{"compound": "CeGeO₄", "space_group": "C2/c, no. 15", "system": "on the lattice of CeHfO4", "method": "HSE03", "calculated direct gap E_g,dir [eV]": 2.614}
{"compound": "SnPbSeTe", "space_group": "R3m, no. 160", "method": "HSE06@PBE", "calculated direct gap E_g,dir [eV]": 0.393}
{"compound": "Cd5Se2Te3", "space_group": "I-4m2", "system": "at 2 GPa", "method": "PBEsol", "calculated direct gap E_g,dir [eV]": 0.682}
{"compound": "K₂CaC₂O₆", "space_group": "R-3m, no. 166", "method": "PBEsol", "calculated direct gap E_g,dir [eV]": 4.400}
{"compound": "ordered MoS₀.₅SeTe₀.₅", "space_group": "Pm, no. 6", "system": "-2% uniaxial strain along [010]", "method": "HSE06@PBE", "calculated direct gap E_g,dir [eV]": 1.360}
{"compound": "HgSe", "space_group": "P3221", "method": "PBE", "calculated direct gap E_g,dir [eV]": 1.249, "experiment": "HgSe (F-43m): band gap 0.0 eV (zero-gap material)"}
{"compound": "trigonal Ge₂Sb₂Te₅", "system": "on the lattice of Ge2Bi2Te5", "method": "rev-vdW-DF2", "calculated direct gap E_g,dir [eV]": 0.415, "experiment": "unstrained Ge2Sb2Te5 (hexagonal, P-3m1): optical gap 0.5 eV"}
{"compound": "Sr₂TiSnO₆", "space_group": "P4/mmm, no. 123", "method": "HSE06", "calculated direct gap E_g,dir [eV]": 4.631}
{"compound": "ZrCl₄", "space_group": "P2/c, no. 13", "method": "HSE06@PBE", "calculated direct gap E_g,dir [eV]": 5.206}
{"compound": "pyrite-type MgTe₂", "space_group": "Pa-3, no. 205", "method": "HSE06@PBE", "calculated direct gap E_g,dir [eV]": 1.710}
{"compound": "ordered GeS₀.₅Se₀.₂₅Te₀.₂₅", "space_group": "Pm, no. 6", "system": "+2% biaxial strain in the (001) plane, other dimensions held", "method": "HSE06@PBE", "calculated direct gap E_g,dir [eV]": 1.260}
{"compound": "chalcopyrite ZnSnP₂", "space_group": "I-42d, no. 122", "system": "-3% uniaxial strain along [001]", "method": "PBE0@PBE", "calculated direct gap E_g,dir [eV]": 2.265, "experiment": "ZnSnP2 (chalcopyrite, I-42d): band gap 1.45 eV (300 K, direct, undoped)"}